Computed values

Q: What does r2SCAN meta-GGA give for Mg8RhGa2 (#12)?
A: The colour parameter L* is 86, the colour parameter a* is 0.00, the yellowness (b*) is -1 and the C*_ab is 1.

Q: What does r2SCAN meta-GGA give for YPtIn4 (Cmcm)?
A: The colour parameter L* is 83, the colour parameter a* is -1, the yellowness (b*) is 1 and the C*_ab is 2.